| formula | symmetry | functional | remark | formation energy referenced to the Cmc21 phases of Al<sub>4</sub>CO<sub>4</sub> and Ga<sub>4</sub>CO<sub>4</sub> [meV per atom] |
|---|---|---|---|---|
| Al3Ga5C2O8 | P1 | DFT-HSE06 | doubtful: it includes the strain energy of another functional's geometry | -3.594 |